## LaY15O24 in C2
r²SCAN results
first-order pressure coefficient of the electronic gap: 23.5 meV/GPa
computed derivative of the band gap with respect to ln V: -3.43 eV
computed derivative of the smallest direct gap with respect to ln V: -3.83 eV
hydrostatic bulk modulus: 146 GPa

## Na4Cu(P3O9)2·4H2O in P-1
r²SCAN results
first-order pressure coefficient of the electronic gap: -101 meV/GPa
computed derivative of the band gap with respect to ln V: 3.58 eV
computed derivative of the smallest direct gap with respect to ln V: 3.46 eV
hydrostatic bulk modulus: 35.6 GPa

## CsMgCl3 in P6_3/mmc
r²SCAN+rVV10 results
first-order pressure coefficient of the electronic gap: 194 meV/GPa
computed derivative of the band gap with respect to ln V: -3.89 eV
computed derivative of the smallest direct gap with respect to ln V: -3.89 eV
hydrostatic bulk modulus: 20.0 GPa

## Sr5Fe4WO15 in C2/m
r²SCAN+U results
first-order pressure coefficient of the electronic gap: -0.5 meV/GPa
computed derivative of the band gap with respect to ln V: 0.08 eV
volume scaling exponent of the magnetic moment: 0.20
hydrostatic bulk modulus: 162 GPa

## Ba3V2S8 in R-3m
r²SCAN+rVV10 results
first-order pressure coefficient of the electronic gap: -15.5 meV/GPa
computed derivative of the band gap with respect to ln V: 0.68 eV
computed derivative of the smallest direct gap with respect to ln V: 0.52 eV
hydrostatic bulk modulus: 44.0 GPa

## C22H10Br2F4 in P-1
r²SCAN+rVV10 results
first-order pressure coefficient of the electronic gap: -74.7 meV/GPa
computed derivative of the band gap with respect to ln V: 0.84 eV
computed derivative of the smallest direct gap with respect to ln V: 0.84 eV
hydrostatic bulk modulus: 11.2 GPa

## In2Te2S in Imm2
r²SCAN+rVV10 results
first-order pressure coefficient of the electronic gap: -11.8 meV/GPa
computed derivative of the band gap with respect to ln V: 0.27 eV
computed derivative of the smallest direct gap with respect to ln V: 0.27 eV
hydrostatic bulk modulus: 23.1 GPa

## BaAu2SnSe3S in P1
r²SCAN+rVV10 results
first-order pressure coefficient of the electronic gap: -146 meV/GPa
computed derivative of the band gap with respect to ln V: 4.57 eV
computed derivative of the smallest direct gap with respect to ln V: 4.69 eV
hydrostatic bulk modulus: 31.3 GPa

## Ni(O2)2F2 in Pca2_1
r²SCAN+rVV10 results
first-order pressure coefficient of the electronic gap: -31.1 meV/GPa
computed derivative of the band gap with respect to ln V: 0.44 eV
computed derivative of the smallest direct gap with respect to ln V: 0.54 eV
volume scaling exponent of the magnetic moment: 0.16
hydrostatic bulk modulus: 14.0 GPa

## TlReO2F4 in P-42_1m
r²SCAN+rVV10 results
first-order pressure coefficient of the electronic gap: -161 meV/GPa
computed derivative of the band gap with respect to ln V: 1.34 eV
computed derivative of the smallest direct gap with respect to ln V: 0.91 eV
hydrostatic bulk modulus: 8.3 GPa

## Sr2CuO2Cl2 in I4/mmm
r²SCAN results
first-order pressure coefficient of the electronic gap: 3.8 meV/GPa
computed derivative of the band gap with respect to ln V: -0.20 eV
computed derivative of the smallest direct gap with respect to ln V: -0.08 eV
volume scaling exponent of the magnetic moment: 0.08
hydrostatic bulk modulus: 52.4 GPa

## AgB3O5 in Pna2_1
r²SCAN results
first-order pressure coefficient of the electronic gap: 12.6 meV/GPa
computed derivative of the band gap with respect to ln V: -1.38 eV
computed derivative of the smallest direct gap with respect to ln V: -1.38 eV
hydrostatic bulk modulus: 110 GPa

## C14H20CoN10O8 in P-1
r²SCAN+rVV10 results
first-order pressure coefficient of the electronic gap: -31.7 meV/GPa
computed derivative of the band gap with respect to ln V: 0.83 eV
computed derivative of the smallest direct gap with respect to ln V: 0.74 eV
volume scaling exponent of the magnetic moment: -0.02
hydrostatic bulk modulus: 26.2 GPa

## Ba3FeO5 in Pnma
r²SCAN+U results
first-order pressure coefficient of the electronic gap: -32.6 meV/GPa
computed derivative of the band gap with respect to ln V: 2.12 eV
computed derivative of the smallest direct gap with respect to ln V: 1.97 eV
volume scaling exponent of the magnetic moment: 0.04
hydrostatic bulk modulus: 65.0 GPa

## C24H24N6O8S2Zn in P-1
r²SCAN+rVV10 results
first-order pressure coefficient of the electronic gap: -91.2 meV/GPa
computed derivative of the band gap with respect to ln V: 1.94 eV
computed derivative of the smallest direct gap with respect to ln V: 1.21 eV
hydrostatic bulk modulus: 21.3 GPa

## C16H12Ag2N8 in P-1
r²SCAN+rVV10 results
first-order pressure coefficient of the electronic gap: -124 meV/GPa
computed derivative of the band gap with respect to ln V: 1.58 eV
computed derivative of the smallest direct gap with respect to ln V: 1.58 eV
hydrostatic bulk modulus: 12.7 GPa

## Pr3Cu3Sb4 in I-43d
r²SCAN results
remark: 4f levels left out
first-order pressure coefficient of the electronic gap: -1.6 meV/GPa
computed derivative of the band gap with respect to ln V: 0.12 eV
computed derivative of the smallest direct gap with respect to ln V: -0.73 eV
hydrostatic bulk modulus: 76.8 GPa

## K(H3PO4)(H2PO4) in P2_1/c
r²SCAN results
first-order pressure coefficient of the electronic gap: 180 meV/GPa
computed derivative of the band gap with respect to ln V: -3.23 eV
hydrostatic bulk modulus: 17.9 GPa

## Sr2EuSbO6 in P2_1/c
r²SCAN results
first-order pressure coefficient of the electronic gap: 10.3 meV/GPa
computed derivative of the band gap with respect to ln V: -1.42 eV
computed derivative of the smallest direct gap with respect to ln V: -1.31 eV
volume scaling exponent of the magnetic moment: 0.13
hydrostatic bulk modulus: 138 GPa

## C4H14Al2N2O10P2 in P2_1/c
r²SCAN+rVV10 results
first-order pressure coefficient of the electronic gap: 125 meV/GPa
computed derivative of the band gap with respect to ln V: -3.65 eV
computed derivative of the smallest direct gap with respect to ln V: -3.65 eV
hydrostatic bulk modulus: 29.3 GPa

## SrLa2ZrO6 in R3
r²SCAN results
first-order pressure coefficient of the electronic gap: 13.9 meV/GPa
computed derivative of the band gap with respect to ln V: -1.41 eV
computed derivative of the smallest direct gap with respect to ln V: -1.35 eV
hydrostatic bulk modulus: 101 GPa

## BaTeS2 in Imm2
r²SCAN+rVV10 results
first-order pressure coefficient of the electronic gap: -34.5 meV/GPa
computed derivative of the band gap with respect to ln V: 0.85 eV
computed derivative of the smallest direct gap with respect to ln V: 0.25 eV
hydrostatic bulk modulus: 24.5 GPa

## ordered MgSe0.75S0.25 in R3m
r²SCAN+rVV10 results
first-order pressure coefficient of the electronic gap: 82.1 meV/GPa
computed derivative of the band gap with respect to ln V: -4.36 eV
computed derivative of the smallest direct gap with respect to ln V: -4.36 eV
hydrostatic bulk modulus: 53.0 GPa

## Rb2CdCl4 in I4/mmm
r²SCAN+rVV10 results
first-order pressure coefficient of the electronic gap: 12.3 meV/GPa
computed derivative of the band gap with respect to ln V: -0.31 eV
computed derivative of the smallest direct gap with respect to ln V: -2.68 eV
hydrostatic bulk modulus: 25.1 GPa

## K4Na2Pd(HIO6)2·8H2O in P-1
r²SCAN results
first-order pressure coefficient of the electronic gap: 56.3 meV/GPa
computed derivative of the band gap with respect to ln V: -1.93 eV
computed derivative of the smallest direct gap with respect to ln V: -1.95 eV
hydrostatic bulk modulus: 34.3 GPa

## SiSe2 in P2_1/c
r²SCAN+rVV10 results
first-order pressure coefficient of the electronic gap: -134 meV/GPa
computed derivative of the band gap with respect to ln V: 2.12 eV
computed derivative of the smallest direct gap with respect to ln V: 2.06 eV
hydrostatic bulk modulus: 15.9 GPa

## Cs2VF6 in Cmcm
r²SCAN+U results
first-order pressure coefficient of the electronic gap: -6.4 meV/GPa
computed derivative of the band gap with respect to ln V: 0.17 eV
computed derivative of the smallest direct gap with respect to ln V: 0.17 eV
volume scaling exponent of the magnetic moment: 0.02
hydrostatic bulk modulus: 26.7 GPa

## C12H10Br2CdN4S2 in C2/c
r²SCAN+rVV10 results
first-order pressure coefficient of the electronic gap: 44.6 meV/GPa
computed derivative of the band gap with respect to ln V: -0.85 eV
computed derivative of the smallest direct gap with respect to ln V: -1.02 eV
hydrostatic bulk modulus: 19.0 GPa

## ordered CdTe0.25Se0.25S0.5 in I-42m
r²SCAN+rVV10 results
first-order pressure coefficient of the electronic gap: 38.1 meV/GPa
computed derivative of the band gap with respect to ln V: -2.08 eV
computed derivative of the smallest direct gap with respect to ln V: -2.08 eV
hydrostatic bulk modulus: 54.8 GPa

## La3Ag3Sb4 in I-43d
r²SCAN+rVV10 results
first-order pressure coefficient of the electronic gap: -4.2 meV/GPa
computed derivative of the band gap with respect to ln V: 0.30 eV
computed derivative of the smallest direct gap with respect to ln V: -1.05 eV
hydrostatic bulk modulus: 71.8 GPa

## MgCdTeSe in I212121
r²SCAN+rVV10 results
first-order pressure coefficient of the electronic gap: 55.8 meV/GPa
computed derivative of the band gap with respect to ln V: -2.54 eV
computed derivative of the smallest direct gap with respect to ln V: -2.54 eV
hydrostatic bulk modulus: 45.5 GPa

## NiCO4 in P2_1
r²SCAN+U results
first-order pressure coefficient of the electronic gap: -23.9 meV/GPa
computed derivative of the band gap with respect to ln V: 1.73 eV
volume scaling exponent of the magnetic moment: 0.06
hydrostatic bulk modulus: 72.4 GPa